DFT results

With PBEsol, we obtain for ZnSiP2 (Pna21) a median optical transition energy of 4.281 eV. Calculations on BGO (Bi<sub>4</sub>Ge<sub>3</sub>O<sub>12</sub>) (I4/mmm, no. 139) (+1.5% [110] uniaxial strain) with r2SCAN+D3(BJ) yield a median optical transition energy of 7.041 eV, an energy difference ΔE with respect to the unstrained lattice of 1.764 meV/atom and a stress along the uniaxial loading direction (positive for tension) of 3.313 GPa. Calculations on KBiZr2O6 (R3) with HSE06+BSE yield a median optical transition energy of 6.831 eV. With PBEsol, we obtain for ScAlO3 perovskite (Pnma) a median optical transition energy of 8.232 eV.